DFT results

GeSb₂S₄ (R3m), P-on-S substitution (P_S) (site 3 of 4), substituted fraction x = 1/16 | rev-vdW-DF2 | substitutional energy: 1.08 eV
Al₂AsSb (P1), Se-on-As substitution (Se_As) (site 3 of 3), substituted fraction x = 1/6 | PBE+D3 (remark: doubtful: it includes the strain energy of another functional's geometry) | substitutional energy: 0.25 eV